DFT results

crystal & symmetry & case & theory & remark & result \\
\hline
isolated slab with 5 metal-atom layers built from bulk P21/c Hf0.5Zr0.5O2 in the (-111) orientation & - & Hf and Zr in alternate planes, with 5 H2O taken up on each face per 44 Å² cell & r2SCAN+rVV10 & not checked against measurements & energy relative to the bulk monoclinic (P21/c) phase and free H2O at 0 K -190.5 meV per cation \\
adsorbed CH3I on Si-terminated tetragonal WSi2(112) & - & - & detailed balance with unit sticking on optB88-vdW//rev-vdW-DF2 & the same calculation in rev-vdW-DF2 missed its lab check on binding energies & log10 of the desorption rate constant in s⁻¹ (200 °C) 9.5; log10 of the desorption rate constant in s⁻¹ (300 °C) 10.3; log10 of the desorption rate constant in s⁻¹ (400 °C) 10.9 \\
α-quartz SiO2(0001) with 9.7 × 10¹⁴ F atoms/cm² & - & etch step (*O)2SiF2 + CH3F(g) → (*O)SiF3 + *OCH3 (CH3F breaking the Si-O back bond), 1.44 nm² cell & transition-state theory on HSE06-D3(BJ)//r2SCAN+rVV10 & r2SCAN+rVV10 missed its lab check on barriers & log10 of the rate of crossing the barrier in s⁻¹ (from the gas at 1 Torr, per free site, 25 °C) -46.8; log10 of the rate of crossing the barrier in s⁻¹ (from the gas at 1 Torr, per free site, 250 °C) -26.2; log10 of the rate of crossing the barrier in s⁻¹ (from the gas at 1 Torr, per free site, 600 °C) -15.0; log10 of the rate constant of crossing the barrier in s⁻¹ (from the adsorbed state, 25 °C) -38.9 \\
Mg-Ta co-doped h-BN-like AlN (16.7% Mg, 8.33% Ta of cation sites), constrained to be planar & - & clamped to the wurtzite phase's (0001) plane at -2% biaxial strain, one quasi-random Al36Mg8Ta4N48 cell & r2SCAN & the same calculation in HSE06 missed its lab check & calculated band gap (counting any defect levels) 0.82 eV \\
amorphous HfO2 with 6.7 OH per nm² & - & reaction Hf(NMe2)4 → HfC8H24N4(H)* (in which the surface's O-H bond parts, with what it took from the surface in brackets; Hf(NMe2)4 = tetrakis(dimethylamido)hafnium) at a full inhibitor layer of 1,2,4-triazole (bound by triazole + OH* → C2H2N3* + H2O; 4.2 per nm²), 1.19 nm² cell, gas at 10 Pa & transition-state theory on rev-vdW-DF2//r2SCAN+rVV10 & not checked against measurements; one patch of a glass that a learned potential made; the product can fall back, so it assumes a further step that takes 1 s; with estimated vibrations & log10 of the net rate per site in s⁻¹, ignoring competing reactions (150 °C) -0.7; log10 of the net rate per site in s⁻¹, ignoring competing reactions (250 °C) -4.6; log10 of the net rate per site in s⁻¹, ignoring competing reactions (350 °C) -7.2 \\
0.5 ML O(3-fold hollow)/Mo(110)-(2×1) & - & surface Mo atom (bonded to 2 O and 10 Mo, and to O of the adsorbate; 1.1 Å below the adsorbate-free surface's top heavy atom) beside intact adsorbed MeCHO, coverage 0.89 per nm² & r2SCAN ΔSCF on r2SCAN+rVV10 geometries & - & core-level Mo 3d5/2 binding energy (from the Fermi level, calibrated to one measured line) 228.41 eV; core-level Mo 3d5/2 binding-energy shift (relative to the substrate's own line) 0.51 eV; initial-state part of the Mo 3d5/2 shift (relative to the substrate's own line) 0.58 eV; final-state (screening) part of the Mo 3d5/2 shift (relative to the substrate's own line) -0.07 eV \\
Si0.5Ge0.5(100), with OH on each dimer's Si and H on its Ge, on alternate sides of the row & - & reaction O-H* + SiMe3(NMe2) → O-SiMe3* + HNMe2 (SiMe3(NMe2) = (dimethylamino)trimethylsilane), 1.22 nm² cell & r2SCAN+rVV10 & not checked against measurements; one random arrangement of the alloy & reaction energy (from the separated reactants to the adsorbed products) -1.34 eV; reaction energy (from the separated reactants to the separated products) -1.01 eV; desorption energy of the gaseous product 0.32 eV \\
fcc Cu Σ3(111)[1-10] symmetrical tilt grain boundary with Sc solute & - & one solute atom per 0.66 nm² & PBEsol & only its sign in r2SCAN was checked against measurements & Rice-Wang change in the work of separation per solute atom (negative if embrittling) (solute at its most stable site on either fracture surface) -0.59 eV \\
gas-phase reaction Al(CH2CHCH2)I2 → AlI2 + CH2CHCH2 & - & - & a collision-limit estimate on ωB97M-V//PBE0-D3(BJ) with Lindemann falloff & not checked against measurements & log10 of an upper bound on the rate constant in s⁻¹ (300 °C, in 100 Pa of N2) -6.0 \\
Pd2Be & I4/mmm & - & r2SCAN & not checked against measurements & electron-phonon coupling constant λ 0.167; transport electron-phonon coupling constant λ_tr (along a) 0.149; transport electron-phonon coupling constant λ_tr (along c) 0.185; logarithmic average phonon energy ω_log 20.1 meV \\
t-ZrO2 & - & As in an interstitial position (As_i) & r2SCAN & this charge state isn't settled & distance from the As atom to its nearest neighbour, O (charge +5) 1.80 Å; distance from the As atom to its nearest neighbour, O (charge +3) 1.77 Å; distance from the As atom to its nearest neighbour, O (charge +1) 1.95 Å; distance from the As atom to its nearest neighbour, O (charge -2) 2.33 Å; distance from the As atom to its nearest neighbour, Zr (charge -3) 2.57 Å \\
clean amorphous Al2O3 & - & surface O atom (bonded to H and 2 Al; level with the adsorbate-free surface's top heavy atom) beside reacted HCl (split into Cl (on Al) and H (on O)), coverage 0.90 per nm² & r2SCAN ΔSCF on r2SCAN+rVV10 geometries & its lab check passed, but had no case like this; one small patch, and a learned potential made the glass; other products may be lower & core-level O 1s binding energy (from the vacuum level of the adsorbate-free surface, calibrated to one measured line) 539.03 eV; core-level O 1s binding-energy shift (relative to the substrate's own line) 2.16 eV; initial-state part of the O 1s shift (relative to the substrate's own line) 1.25 eV; final-state (screening) part of the O 1s shift (relative to the substrate's own line) 0.91 eV \\
V_O near the interface of HfO2/SiO2 on Si0.75Ge0.25(001) pseudomorphically strained to Si & - & 2.2 Å into the amorphous SiO2 from interface 1, the upper (001) face of Si0.75Ge0.25 against SiO2, at a site bonded to 2 Si, Fermi level at the VBM of Si0.75Ge0.25, against O2 molecules & HISS & one site in one model; not converged with the cell's size; not checked against measurements & formation energy (charge +2) 7.99 eV; formation energy (charge +1) 6.98 eV \\
gaseous Al(NEt2)3 & - & name: tris(diethylamido)aluminium & ωB97M-V//ωB97X-D3(BJ) & not checked against measurements & adiabatic ionization energy 7.09 eV \\
S/Rh(111) (fcc) with one S adatom per cell & - & 100 Å² surface cell & r2SCAN + Boltzmann transport & this method missed its lab check & diffuseness 1 - p of electron scattering (share of drift momentum lost, 0 if specular) 0.790; added resistivity times thickness per surface of a thick film 4.10 μΩ cm nm; diffuse-scattering cross-section per defect 15.7 Å²; rise in resistivity times thickness over the clean surface's, scaled to one defect per nm² 0.81 μΩ cm nm \\
H-containing amorphous SiOCN (11 at.% H, simulated as Si40O40N18C10H14) & - & one H2O molecule, at one cell's bottleneck, centred 3.09 Å from the nearest atom of the undisturbed glass, closest contact H to O 2.18 Å, at the transition state & r2SCAN+rVV10 & the glass is a bond-switching model; for the intact gas, which may also react with the glass; the top is approximate, as no saddle converged & harmonic wavenumber of the guest with the glass held still (7th highest mode) 100 cm-1 \\